Compound, System, Functional, Remark, Result
gaseous GaH2(NHtBu), name: (tert-butylamido)dihydridogallium, ωB97M-V//ωB97X-D3(BJ), the ion is at best metastable, Ga 4p share of the extra electron's orbital in the relaxed anion 61 %; Ga 4s share of the extra electron's orbital in the relaxed anion 13 %; N 2p share of the extra electron's orbital in the relaxed anion 10 %; H 1s share of the extra electron's orbital in the relaxed anion 8 %; share of the extra electron's orbital in the relaxed anion that lies outside the free atoms' occupied shells 6 %; root-mean-square radius of the extra electron's orbital in the relaxed anion 2.2 Å
gaseous GaHCl, name: chlorohydridogallium, ωB97M-V//ωB97X-D3(BJ), -, Ga 4p share of the extra electron's orbital in the relaxed anion 37 %; Ga 4s share of the extra electron's orbital in the relaxed anion 28 %; H 1s share of the extra electron's orbital in the relaxed anion 21 %; Cl 3p share of the extra electron's orbital in the relaxed anion 10 %; root-mean-square radius of the extra electron's orbital in the relaxed anion 2.0 Å
gaseous GaMe(NiPr2), name: (diisopropylamido)(methyl)gallium, ωB97M-V//ωB97X-D3(BJ), -, Ga 4p share of the extra electron's orbital in the relaxed anion 35 %; Ga 4s share of the extra electron's orbital in the relaxed anion 32 %; C 2p share of the extra electron's orbital in the relaxed anion 15 %; H 1s share of the extra electron's orbital in the relaxed anion 4 %; share of the extra electron's orbital in the relaxed anion that lies outside the free atoms' occupied shells 5 %; root-mean-square radius of the extra electron's orbital in the relaxed anion 2.1 Å
gaseous GaH(OH), name: hydrido(hydroxo)gallium, ωB97M-V//ωB97X-D3(BJ), -, Ga 4p share of the extra electron's orbital in the relaxed anion 43 %; Ga 4s share of the extra electron's orbital in the relaxed anion 29 %; H 1s share of the extra electron's orbital in the relaxed anion 21 %; root-mean-square radius of the extra electron's orbital in the relaxed anion 2.0 Å
gaseous GaCl(NMe2)2, name: chlorobis(dimethylamido)gallium, ωB97M-V//ωB97X-D3(BJ), -, Ga 4p share of the extra electron's orbital in the relaxed anion 35 %; Ga 4s share of the extra electron's orbital in the relaxed anion 26 %; N 2p share of the extra electron's orbital in the relaxed anion 17 %; Cl 3p share of the extra electron's orbital in the relaxed anion 8 %; share of the extra electron's orbital in the relaxed anion that lies outside the free atoms' occupied shells 6 %; root-mean-square radius of the extra electron's orbital in the relaxed anion 2.1 Å
gaseous GaMe2(StBu), name: (tert-butanethiolato)dimethylgallium, ωB97M-V//ωB97X-D3(BJ), -, Ga 4p share of the extra electron's orbital in the relaxed anion 44 %; Ga 4s share of the extra electron's orbital in the relaxed anion 19 %; S 3p share of the extra electron's orbital in the relaxed anion 9 %; C 2p share of the extra electron's orbital in the relaxed anion 8 %; H 1s share of the extra electron's orbital in the relaxed anion 6 %; share of the extra electron's orbital in the relaxed anion that lies outside the free atoms' occupied shells 11 %
gaseous GaH2(NEt2), name: (diethylamido)dihydridogallium, ωB97M-V//ωB97X-D3(BJ), the ion is at best metastable, Ga 4p share of the extra electron's orbital in the relaxed anion 64 %; Ga 4s share of the extra electron's orbital in the relaxed anion 12 %; N 2p share of the extra electron's orbital in the relaxed anion 9 %; H 1s share of the extra electron's orbital in the relaxed anion 9 %; share of the extra electron's orbital in the relaxed anion that lies outside the free atoms' occupied shells 4 %; root-mean-square radius of the extra electron's orbital in the relaxed anion 2.3 Å
gaseous GaH2Me, name: dihydrido(methyl)gallium, ωB97M-V//ωB97X-D3(BJ), -, Ga 4p share of the extra electron's orbital in the relaxed anion 74 %; Ga 4s share of the extra electron's orbital in the relaxed anion 11 %; H 1s share of the extra electron's orbital in the relaxed anion 7 %; share of the extra electron's orbital in the relaxed anion that lies outside the free atoms' occupied shells 5 %; root-mean-square radius of the extra electron's orbital in the relaxed anion 2.2 Å
gaseous GaMe(CF3), name: methyl(trifluoromethyl)gallium, ωB97M-V//ωB97X-D3(BJ), -, Ga 4p share of the extra electron's orbital in the relaxed anion 35 %; Ga 4s share of the extra electron's orbital in the relaxed anion 33 %; C 2p share of the extra electron's orbital in the relaxed anion 16 %; C 2s share of the extra electron's orbital in the relaxed anion 5 %; share of the extra electron's orbital in the relaxed anion that lies outside the free atoms' occupied shells 6 %; root-mean-square radius of the extra electron's orbital in the relaxed anion 2.0 Å
gaseous GaH2(AsH3), name: (arsine)dihydridogallium, ωB97M-V//ωB97X-D3(BJ), -, Ga 4p share of the extra electron's orbital in the relaxed anion 53 %; Ga 4s share of the extra electron's orbital in the relaxed anion 24 %; H 1s share of the extra electron's orbital in the relaxed anion 18 %; root-mean-square radius of the extra electron's orbital in the relaxed anion 2.1 Å
gaseous GaH, name: gallium monohydride, ωB97M-V//ωB97X-D3(BJ), more diffuse functions might bind the anion more, Ga 4p share of the extra electron's orbital in the relaxed anion 100 %; root-mean-square radius of the extra electron's orbital in the relaxed anion 2.7 Å
gaseous GaH2(SiMe3), name: dihydrido(trimethylsilyl)gallium, ωB97M-V//ωB97X-D3(BJ), -, Ga 4p share of the extra electron's orbital in the relaxed anion 78 %; Ga 4s share of the extra electron's orbital in the relaxed anion 6 %; Si 3p share of the extra electron's orbital in the relaxed anion 4 %; root-mean-square radius of the extra electron's orbital in the relaxed anion 2.3 Å